Computed values

PBEsol gives V2La2O9 in C2/m a shortest distance from La to its first shell of neighbours of 2.265 Å and a longest distance from La to its first shell of neighbours of 2.627 Å.

PBEsol predicts that LaP5 in P21/m (remark: doubtful: this method may have relaxed the cell to another structure than the given one) has a shortest distance from La to its first shell of neighbours of 2.880 Å and a longest distance from La to its first shell of neighbours of 3.261 Å.

PBE predicts that La2ScInO6 in P21/c has a shortest distance from La to its first shell of neighbours of 2.383 Å and a longest distance from La to its first shell of neighbours of 3.029 Å.

PBEsol gives Zn2Ag2LaNa in Cm a shortest distance from La to its first shell of neighbours of 3.082 Å and a longest distance from La to its first shell of neighbours of 3.774 Å.

r2SCAN predicts that Lu2La2N3F3 in Pm has a shortest distance from La to its first shell of neighbours of 2.301 Å and a longest distance from La to its first shell of neighbours of 2.744 Å.